DFT results

Hf2NbAl in Cmcm, -2% uniaxial strain along [001]; r²SCAN; longest distance from Hf to its first shell of neighbours 3.338 Å; mean transverse strain 0.624 %
Hf2TiO5 in Cmc21, at 8 GPa; r²SCAN (remark: doubtful: the cell's symmetry or starting geometry may have kept it from a lower structure); longest distance from Hf to its first shell of neighbours 2.213 Å; change in volume -6.857 %
ScAgHfS4 in Imma; HSE; longest distance from Hf to its first shell of neighbours 2.556 Å
HfZrNi2Au in Cmmm; r²SCAN; longest distance from Hf to its first shell of neighbours 2.657 Å
Hf3SiC in Cmcm, under biaxial strain of -0.8% in the (001) plane; r²SCAN; longest distance from Hf to its first shell of neighbours 2.272 Å; strain normal to the (001) plane 0.511 %
HfAlGe in Cmcm, -1.5% biaxial strain in the (001) plane; r²SCAN; longest distance from Hf to its first shell of neighbours 3.264 Å; strain normal to the (001) plane 1.437 %
ordered Zr0.5Hf0.5S1.75Se0.25 in Cm, under an applied pressure of 8 GPa; HSE; longest distance from Hf to its first shell of neighbours 2.624 Å; change in volume -12.66 %
HfTiVSe6 in Cm, -3% [010] uniaxial strain; r2SCAN+D3(BJ); longest distance from Hf to its first shell of neighbours 2.667 Å; mean transverse strain 0.833 %